First-principles data

We ran GAM on Ga2SnTe [I-42d] and found that its elastic stiffness constant C44 is 23.23 GPa, its νH is 0.227, its isotropic aggregate VP is 3.367 km/s, its polycrystalline transverse sound velocity is 2.002 km/s and its θD^el is 204.2 K.